Within GGA-PBEsol, a trigonal intermetallic MgAl2(0001) slab (P-3m1) (14.3 Å film) is found to have a work function of 4.2 eV. Within HSE, an atomically thin sheet of monoclinic Pt3HfS3Se5 (Pm) (2 layers) is found to have a calculated band-gap energy of 1.2 eV. Mg substituting for Li (site 4 of 4) in Li4ZrTiO6 (C2) (8.33% Mg) was studied in GGA-PBEsol, where its unit cell dimension a equals 5.175 angstrom, its unit cell dimension b equals 8.901 angstrom, its c-axis lattice parameter equals 5.154 angstrom, its average of the 6 shortest interatomic distances from the doping site equals 2.107 angstrom and its volume change per atom equals 0.418 %. Within HSE06@PBE, monoclinic GeSiN2O (P21) is found to have a calculated band-gap energy of 5.4 eV. a rhombohedral Al2PAs(11-20) slab (R3m) (17.8 Å film) was studied in PET-OMat-S (machine-learned potential), where its surface energy equals 0.8 J m⁻². Within PBE+D4, monoclinic Ga4Al2Tl6S3Se9 (Cm) (remark: doubtful: it includes the strain energy of another functional's geometry) is found to have a formation energy per atom of -0.3 eV/atom. Within PBE+D3(BJ), a sheet of Bi2Sb4Se3Te6 (C2/m) (1 layer) is found to have an electron affinity χ of 4.3 eV. Within GGA-PBE, tetragonal strontium lanthanum gallium oxide (SrLaGaO4) (I4mm) is found to have a calculated band-gap energy of 3.4 eV. A neutral native Y interstitial (Y_i) in monoclinic lanthanum yttrium oxide (LaYO3) (P2/m) (30-atom cell) was studied in PBE0 (remark: doubtful: the moment doesn't fit the electron count, so bands are partly filled on this k-mesh), where its calculated widest band gap in the vicinity of the Fermi level equals 4.000 eV, its calculated HOMO-LUMO gap equals 0.000 eV, its total spin magnetic moment of the cell equals 1.5 μ_B and its largest local magnetic moment (spin contribution) equals 0.755 μ_B. The (010) surface of InGa2As3 (Imm2) (6.2 Å film) was studied in r²SCAN, where its average distance from each atom to its closest neighbor equals 2.478 angstrom, its film thickness (nucleus to nucleus) equals 4.754 angstrom and its shortest nearest-neighbor distance equals 2.447 angstrom. Within GGA-PBE, tetragonal cobalt cadmium silicide (Co2CdSi) (P4/mmm) is found to have an elastic-constant Debye temperature T_D of 428.2 K. Within SevenNet-0 (machine-learned potential), a neutral missing N atom (V_N) in trigonal In2NP (P3m1) (36-atom cell, from the pure elements) is found to have a ΔE_f of -0.2 eV. Within rev-vdW-DF2, a Nb dopant on a Mo site (Nb_Mo) (next to 6 Se) in trigonal MoWSe3Te (P3m1) (1 in 6) is found to have a calculated widest band gap in the vicinity of the Fermi level of 0.382 eV and a calculated HOMO-LUMO gap of 0.000 eV. Within r²SCAN, a Sb dopant on a Te site (Sb_Te) in monoclinic Cd3TeS2 (Cm) (1 in 6) is found to have a unit cell dimension a of 7.481 angstrom, a unit cell dimension b of 13.01 angstrom, a c-axis lattice parameter of 7.000 angstrom, an average of the 4 shortest interatomic distances from the doping site of 2.818 angstrom and a volume change per atom of 0.056 %. The (110) surface of CuInTe2 (I-42d) (4.5 Å film) was studied in r²SCAN (remark: doubtful: it includes the strain energy of another functional's geometry), where its surface energy equals 0.3 J m⁻². a rhombohedral PbSiGe2(11-20) slab (R3m) (8.3 Å film) was studied in GGA-PBEsol, where its surface energy equals 0.7 J m⁻². The (11-20) surface of In2AlSb3 (P3m1) (9.1 Å film) was studied in GGA-PBEsol, where its average distance from each atom to its closest neighbor equals 2.738 angstrom, its film thickness (nucleus to nucleus) equals 7.625 angstrom and its shortest nearest-neighbor distance equals 2.655 angstrom. Neutral Al on the As site (Al_As) (next to 5 Al and 1 Ga) in monoclinic gallium aluminum arsenide (GaAl3As4) (P2/m) (32-atom cell, from the pure elements) was studied in PET-MAD-S 1.6 (machine-learned potential), where its ΔE_f equals 1.6 eV. triclinic Nb3TaN4O4 (P1) was studied in PET-OMat-S (machine-learned potential), where its volume per atom equals 11 Å^3/atom. Within HSE, an orthorhombic PdSeS(100) slab (Pca21) (11.5 Å film) (remark: doubtful: the run may have ended in a false, metastable or unconverged electronic or spin state) is found to have a calculated band-gap energy of 0.0 eV. In the lab, bulk PdSeS (PdS2 type) shows a band gap of 0.65 eV. Within DFT-LDA, a cubic Fe(001) slab (Fm-3m) (18.7 Å film) (remark: doubtful) is found to have a surface energy of 4.2 J m⁻². When Fe (phase not stated) is measured, the mean surface energy is 2.1 J/m² (generally measured just below melting point). Within GGA-PBE, a Ni(001) slab (8.7 Å film) (remark: doubtful: it includes the strain energy of another functional's geometry) is found to have a surface energy of 2.2 J m⁻². In the lab, Ni (Fm-3m) shows a mean surface energy of 1.94 J/m² (at melting point, in vacuum, zero creep). tetragonal barium titanium manganese oxide (Ba2TiMnO6) (P4/mmm) was studied in GGA-PBE (remark: not the ground state), where its calculated band-gap energy equals 0.0 eV. Within GGA-PBEsol, the (010) surface of GaAlAs2 (Cm) (10.0 Å film) is found to have an E_vac − E_VBM of 5.3 eV.